First-principles data

Crystal  Space group  Method  Result
trigonal rubidium magnesium tin bromide Rb3Mg2SnBr9  P-3m1, #164  r2SCAN + SOC  magnitude of the valence-band spin splitting 0.00 meV; valence-band spin-splitting constant 0.00 eV Å; conduction band spin-splitting energy 0.00 meV; conduction-band spin-splitting constant α 0.00 eV Å
C10H11F4N3O6  C2  r2SCAN + SOC  magnitude of the valence-band spin splitting 0.00 meV; conduction band spin-splitting energy 0.00 meV
YMgB5O10  P21/c  r2SCAN + SOC  magnitude of the valence-band spin splitting 0.00 meV; valence-band spin-splitting constant 0.00 eV Å; conduction band spin-splitting energy 0.00 meV; conduction-band spin-splitting constant α 0.00 eV Å
triclinic C11H15N3O3S  P-1, #2  r2SCAN + SOC  magnitude of the valence-band spin splitting 0.00 meV; valence-band spin-splitting constant 0.00 eV Å; conduction band spin-splitting energy 0.00 meV; conduction-band spin-splitting constant α 0.00 eV Å